formula & case & method & remark & result \\
\hline
aqueous cleavage of the Si-O bond of Si(CH2SiH3)(OH)2-OSiH3 (a cluster model of a low-k film or a silane's monolayer) by acid hydrolysis with H3O⁺ & 3 additional explicit water molecules, 1 M etchant, associative mechanism & PBE0-D3(BJ)/SMD//B3LYP-D4 & this method missed its lab check; probably too high, as the hydronium must stay beside the bond & Gibbs free energy of the reactant complex relative to the separated reactants at 25 °C 26.2 kJ/mol; ΔG at 25 °C from the separated reactants to the first transition state (Si–O bond formation with hydrogen transfer) 100.2 kJ/mol; free energy ΔG of the reaction intermediate referenced to infinitely separated reactants (adduct, 25 °C) 84.1 kJ/mol; ΔG‡ of the second TS (Si–O scission with H transfer, 25 °C) measured from the separated reactants 90.0 kJ/mol; ΔG(separated reactants → product complex) at 25 °C 44.0 kJ/mol \\
aqueous-phase cleavage of the SiH₂-Si backbond by HF on an edge of the H-capped Si10 cage model of Si(100) & direct mechanism with no adduct intermediate, 3 additional explicit waters, etchant concentration 1 mol/L & LC-ωPBE-D3(BJ)/SMD//B3LYP-D4 & this method missed its lab check & Gibbs free energy of the reactant complex relative to the separated reactants at 25 °C 25.1 kJ/mol; transition-state free energy relative to infinitely separated reactants at 25 °C (Si–F bond forms as Si–Si bond breaks, with 3 H transfers) 121.1 kJ/mol; ΔG(separated reactants → product complex) at 25 °C -9.6 kJ/mol \\
the aqueous cleavage of the Si-N bond of Si(CH3)2(NH2)-NHSiH3 (a cluster model of SiCN) by HF & 3 further explicit waters, etchant at 1 mol/L, associative path & r2SCAN-D4/SMD//B3LYP-D4 & this method missed its lab check & Gibbs free energy of the reactant complex relative to the separated reactants at 25 °C -12.9 kJ/mol; G_rel of the 1st TS (forming Si–F bond, 25 °C, zero at separated reactants) 8.4 kJ/mol; free-energy difference at 25 °C (first intermediate, an adduct, minus separated reactants) -26.9 kJ/mol; ΔG(separated reactants → adduct Int2) at 25 °C 18.4 kJ/mol; Gibbs free energy of TS3 (Si-N bond cleavage and H transfer) relative to the separated reactants at 25 °C 19.2 kJ/mol; ΔG(separated reactants → product complex) at 25 °C -61.2 kJ/mol \\
aqueous cleavage of the Si-As bond of SiH2(OH)-AsH2 (a cluster model of arsenic-doped silicon) by HF & 3 additional explicit water molecules, 1 M etchant, associative mechanism & ωB97M-V/SMD//B3LYP-D4 & this method missed its lab check & Gibbs free energy of the reactant complex relative to the separated reactants at 25 °C 25.0 kJ/mol; Gibbs free energy of the first transition state (Si-F bond formation and 2 H transfers) relative to the separated reactants at 25 °C 55.6 kJ/mol; free energy ΔG of the reaction intermediate referenced to infinitely separated reactants (adduct, 25 °C) 48.6 kJ/mol; Gibbs energy change from the separated reactants to transition state 2 (Si–As bond scission accompanied by 2 hydrogen transfers) at 25 °C 57.0 kJ/mol; ΔG(separated reactants → product complex) at 25 °C -67.3 kJ/mol \\
hydrolytic cleavage of the Si-O bond in aqueous Si(CH₃)₂F-OSiH₃ (a cluster representing a low-k OSG dielectric) & neat H₂O, associative path, 3 added explicit H₂O & LC-ωPBE-D3(BJ)/SMD//B3LYP-D4 & this method missed its lab check & Gibbs free energy of the reactant complex relative to the separated reactants at 25 °C 27.3 kJ/mol; Gibbs free energy of the first transition state (Si-O bond formation and 2 H transfers) relative to the separated reactants at 25 °C 104.4 kJ/mol; free energy ΔG of the reaction intermediate referenced to infinitely separated reactants (adduct, 25 °C) 93.9 kJ/mol; ΔG(separated reactants → product complex) at 25 °C 28.9 kJ/mol \\
reaction of the NH₂O⁻ anion with GeH₂(SiH₃)–SiH₃ (model compound for SiGe) that cleaves the Ge–Si linkage in water & direct mechanism with no adduct intermediate, 3 additional explicit waters, etchant concentration 1 mol/L & r2SCAN-D4/SMD//B3LYP-D4 & this method missed its lab check & Gibbs free energy of the reactant complex relative to the separated reactants at 25 °C 29.7 kJ/mol; relative Gibbs energy ΔG of the intermediate (bond cleaved, incoming group bound to the central atom, 25 °C, separated reactants as zero) 114.0 kJ/mol; ΔG(separated reactants → TS2) for Ge–O bond formation with transfer of H at 25 °C 123.4 kJ/mol; ΔG(separated reactants → product complex) at 25 °C 32.3 kJ/mol \\
aqueous reaction of HF with Si(NHSiH₃)₂F–NHSiH₃ (a molecular model of silicon nitride) to cleave the Si–N linkage & 3 additional explicit water molecules, 1 M etchant, associative mechanism & ωB97M-V/SMD//B3LYP-D4 & this method missed its lab check & Gibbs free energy of the reactant complex relative to the separated reactants at 25 °C 30.4 kJ/mol; Gibbs free energy of the first transition state (Si-F bond formation and 2 H transfers) relative to the separated reactants at 25 °C 48.0 kJ/mol; free-energy difference at 25 °C (first intermediate, an adduct, minus separated reactants) 32.1 kJ/mol; ΔG(separated reactants → adduct Int2) at 25 °C -10.0 kJ/mol; ΔG(TS3, Si–N cleavage) vs. separated reactants at 25 °C 1.9 kJ/mol; ΔG(separated reactants → product complex) at 25 °C -26.5 kJ/mol \\
Si cluster model Si(SiH₃)F₂-H undergoing Si-H oxidation by aqueous HO₂⁻ & explicit solvation by 3 extra waters, 1 molar etchant, oxidation in more than one elementary step & r2SCAN-D4/SMD//B3LYP-D4 & this method missed its lab check & Gibbs free energy of the reactant complex relative to the separated reactants at 25 °C 18.9 kJ/mol; free energy ΔG of the reaction intermediate referenced to infinitely separated reactants (adduct, 25 °C) -53.0 kJ/mol; relative Gibbs energy of TS2 at 25 °C (forming H-O, breaking Si-H and O-O, transferring H, separated reactants = 0) -32.9 kJ/mol; ΔG(separated reactants → product complex) at 25 °C -495.4 kJ/mol \\